Simulation summary

An O atom (bonded to 2 In and 1 Zn; 3.81 Å from the defect) at an O vacancy (charge 0; the missing O was bonded to 3 In and 1 Ga; nearest metals In at 2.2 Å, Ga at 2.2 Å, In at 2.4 Å, In at 2.8 Å and In at 3.0 Å) in a-InGaZnO$_{4}$ at a low density of 5.53 g/cm³ was studied in r²SCAN (remark: not checked against measurements; a learned potential made the glass; with the core hole its sign may differ), where its initial-state O 1s binding energy relative to the average for oxygen in the defect-free film equals -0.38 eV and its initial-state O 1s core-level binding energy shift relative to the same atom in the defect-free structure equals 0.20 eV. CHNH adsorbed on N/Ti-terminated TiN(100) was studied in rev-vdW-DF2, where its Bader net charge Q$_{ads}$ equals -0.63 e, its Δφ on adsorption at 1.07 nm² per adsorbate equals -0.03 eV and its upper end of the adsorbate's harmonic vibrational spectrum equals 3271 cm⁻¹. a doubly H-occupied O vacancy in amorphous indium gallium zinc oxide (In:Ga:Zn = 2:1:3) (Fermi level at the conduction band minimum, against ½O2 and ½H2) was studied in DD-PBE0 (remark: a learned potential made the glass; not checked against measurements), where its root-mean-square deviation of the formation energy from its site average, charge +2 equals 0.55 eV and its root-mean-square deviation of the formation energy from its site average, charge 0 equals 0.50 eV. a single W adatom on the Ta_0.75Co_0.25 top layer of Ta(110) was studied in RPBE (remark: not checked against measurements; the adatom is metastable, as it's lower once it enters or rearranges the surface; it may sink or react before it hops; the slab's magnetism may be an artefact; the added element's arrangement is assumed), where its E$_{d}$ (hopping, easiest direction) equals 1.931 eV and its exchange diffusion barrier with a surface atom equals 0.163 eV. A Se atom occupying a Ge lattice site in GeSi$_{3}$ (P-4m2) (an ordered alloy) was studied in DD-RSH-CAM (remark: a further charge may be stable; this method missed its lab check), where its most positive stable charge state equals 2 e and its lowest thermodynamically stable charge state equals 0.00 e. The reaction [C6H17N2Si]* + HfCp2Cl2 → Cl* + [C6H17N2Si]Hf(C5H5)2Cl* (HfCp2Cl2 = dichlorobis(cyclopentadienyl)hafnium) at a full inhibitor layer of bis(dimethylamino)dimethylsilane (bound by SiMe2(NMe2)2 → SiC6H17N2* + ½ H2; 1.9 per nm²) on bare Ru(0001) (1.57 nm² cell) was studied in optB88-vdW//r2SCAN+rVV10 (remark: not checked against measurements; from a constrained structure, not a true saddle; the true top may be higher), where its TS energy relative to separated reactants equals 1.02 eV and its E$_{TS}$ − E$_{IS}$, with the adsorbed state as initial state (IS) equals 1.83 eV. gaseous RuF3(NH2) (name: amidotrifluororuthenium) was studied in ωB97M-V//ωB97X-D3(BJ) (remark: a ground state's spin is unsure; spin-contaminated), where its proportion of N 2p character in the vertically ionised molecular orbital equals 89 %, its proportion of Ru 4d character in the vertically ionised molecular orbital equals 9 % and its root-mean-square radius of the orbital emptied on vertical ionisation equals 1.2 Å. t-phase Hf$_{0.5}$Zr$_{0.5}$O$_{2}$ (P42/nmc) with 6.25% La (cation-site basis) and 1.56% compensating O vacancies (O-site basis) (clamped to the polar phase's (111) plane at -3% biaxial strain, in its own lowest orientation, one quasi-random Hf15Zr15La2O63 cell) was studied in r2SCAN+rVV10 (remark: the tetragonal cell is distorted, and is tetragonal only on average), where its mean Bader charge on La atoms equals 2.16 e, its mean Bader charge on Hf atoms equals 2.72 e, its mean Bader charge on Zr atoms equals 2.68 e and its mean Bader charge on O atoms equals -1.35 e.